formula & symmetry & system & method & remark & transverse orbital magnetoresistance Δρ/ρ (averaged over three axes, with field times mean free path at 100 T nm) [%] & transverse orbital magnetoresistance Δρ/ρ (averaged over three axes, with field times mean free path at 1000 T nm) [%] & longitudinal orbital magnetoresistance Δρ/ρ (averaged over three axes, with field times mean free path at 100 T nm) [%] & longitudinal orbital magnetoresistance Δρ/ρ (averaged over three axes, with field times mean free path at 1000 T nm) [%] \\
\hline
B2 LaTl & - & r2SCAN structure & LAK + Boltzmann transport with a constant mean free path & not checked against measurements & 0.62 & 27 & 0.24 & 7.5 \\
Nb3Al2N & P4132, no. 213 & r2SCAN structure & LAK + Boltzmann transport with a constant mean free path & not checked against measurements & 6.6 & 150 & 3.3 & 38 \\
ScNiB4 & Pbam, no. 55 & r2SCAN structure, axes c < a < b & PBEsol + Boltzmann transport with a constant mean free path & not checked against measurements & 2.5 & 63 & 1.4 & 24 \\
Nb3Te & Pm-3n & r2SCAN structure & r2SCAN with spin–orbit coupling + Boltzmann transport with a constant mean free path & not checked against measurements & 1.5 & 35 & 0.27 & 4.4 \\
TaH2 & Fm-3m, no. 225 & r2SCAN structure & r2SCAN with spin–orbit coupling + Boltzmann transport with a constant mean free path & not checked against measurements & 0.46 & 17 & 0.11 & 4.2 \\
CrB-type CaSi & - & r2SCAN structure, axes c < a < b & LAK + Boltzmann transport with a constant mean free path & not checked against measurements & 0.77 & 42 & 0.29 & 9.8 \\
HfPtAl & P-62c & r2SCAN structure & r2SCAN + Boltzmann transport with a constant mean free path & not checked against measurements & 1.8 & 56 & 0.74 & 15 \\
Na2HgPb & Cmcm, no. 63 & r2SCAN structure, axes c < b < a & r2SCAN with spin–orbit coupling + Boltzmann transport with a constant mean free path & not checked against measurements & 5.2 & 180 & 2.2 & 42 \\
Hf2Ga & I4/mcm & r2SCAN structure & PBEsol + Boltzmann transport with a constant mean free path & not checked against measurements & 2.3 & 43 & 1.1 & 19 \\
B2 TiOs & Pm-3m, no. 221 & r2SCAN structure & r2SCAN with spin–orbit coupling + Boltzmann transport with a constant mean free path & not checked against measurements & 0.57 & 38 & 0.012 & 0.23 \\
CaBe2Ge2-type LaPt2Ge2 & - & r2SCAN structure & r2SCAN with spin–orbit coupling + Boltzmann transport with a constant mean free path & not checked against measurements & 1.9 & 54 & 0.57 & 12 \\
NiRhAs & P4/nmm & r2SCAN structure & r2SCAN + Boltzmann transport with a constant mean free path & not checked against measurements & 1.2 & 42 & 1.2 & 28 \\